cation-codoped polar orthorhombic HfO2 containing Y (6.25% of cation sites) and V (6.25% of cation sites), stress-free, one quasi-random Hf28Y2V2O64 cell, single domain, axis 1 the long one and 3 along the polarization as counted from fluorite; DFT (LDA) (remark: not checked against measurements); d31 piezoelectric coefficient -10.2 pm/V; d32 piezoelectric coefficient -2.3 pm/V; d15 piezoelectric coefficient -7.8 pm/V; d24 piezoelectric coefficient 6.3 pm/V